DFT-HSE06 gives a (10-10)-oriented surface of ZrLa2CaO6 (R-3, rhombohedral) (3.4 Å thick film) a surface energy of 0.83 J/m².
MACE-MPA-0 (machine-learned potential) gives a (010)-oriented surface of Al8CuRu3 (Immm, orthorhombic) (4.2 Å thick film) a surface energy of 1.59 J/m².
EAM (force field) predicts that the (10-11) surface of Au6Cu7 (R-3m) (4.2 Å film) has a surface energy of 1.58 J/m².
HISS predicts that a (10-10)-oriented surface of Sn3Pd2RuMg3 (P-62m, hexagonal) (19.7 Å thick film) (remark: doubtful: it includes the strain energy of another functional's geometry) has a surface energy of 1.09 J/m².
MACE-MPA-0 (machine-learned potential) gives the (010) surface of Rh5Cu (C2/m) (7.5 Å film) a surface energy of 2.18 J/m².
DFT-PBEsol gives the (010) surface of ZnSnAsSb (Cc) (4.3 Å film) a surface energy of 0.49 J/m².
HSEsol gives a (100)-oriented surface of Ta8Ti (I4/mmm, tetragonal) (14.7 Å thick film) (remark: doubtful: it includes the strain energy of another functional's geometry) a surface energy of 2.75 J/m².
DFT-r2SCAN predicts that a (110)-oriented surface of RhNb (Pmma, orthorhombic) (6.5 Å thick film) has a surface energy of 2.64 J/m².
DFT (LDA) predicts that a (10-11)-oriented surface of Mg2SrAs2 (P-3m1, trigonal) (6.8 Å thick film) (remark: doubtful: it includes the strain energy of another functional's geometry) has a surface energy of 0.67 J/m².
DFT-r2SCAN predicts that the (001) surface of V11Co (Immm) (12.3 Å film) has a surface energy of 2.91 J/m².
PET-OMat-S (machine-learned potential) predicts that a (010)-oriented surface of HgK2Te2 (C2/m, monoclinic) (10.6 Å thick film) has a surface energy of 0.09 J/m².
DFT-HSE06 predicts that a (10-10)-oriented surface of Zr2YN3 (P-3m1, trigonal) (14.2 Å thick film) (remark: doubtful: it includes the strain energy of another functional's geometry) has a surface energy of 2.74 J/m².
DFT-PBEsol gives a (100)-oriented surface of AlAuCa (P4/nmm, tetragonal) (6.4 Å thick film) a surface energy of 1.07 J/m².
DFT (LDA) gives a (100)-oriented surface of InAgKCl6 (C2, monoclinic) (3.5 Å thick film) (remark: doubtful: it includes the strain energy of another functional's geometry) a surface energy of 0.24 J/m².
DFT-PBEsol predicts that the (110) surface of Sc4ZrRu5 (P4/mmm) (6.8 Å film) has a surface energy of 2.24 J/m².
PET-OMAD-S (machine-learned potential) predicts that a (001)-oriented surface of BeRbI3 (C2/m, monoclinic) (6.0 Å thick film) has a surface energy of 0.03 J/m².